{"formula": "tetragonal Al4PAs2Sb", "sg": "P-42m", "xc": "GFN1-xTB (tight binding)", "volume [Å³/atom]": 22.4}
{"formula": "Pt2Bi3", "sg": "P63/mmc", "case": "Pb substituting for Bi (4-fold site), 16.7% Pb", "xc": "GGA-PBEsol", "lattice constant a [Å]": 4.621, "lattice constant c [Å]": 13.18, "mean distance from the doped site to its 4 nearest neighbours [Å]": 2.836, "change in volume per atom [%]": -0.389}
{"formula": "tetragonal Sn3GeO4", "sg": "I4mm", "case": "2D sheet, 2 ML", "xc": "TPSS", "computed smallest direct gap [eV]": 1.386}
{"formula": "W3Ag2", "sg": "Fmmm", "xc": "GGA-PBEsol", "density of states within about 0.2 eV of the Fermi level [states/eV per atom]": 0.547}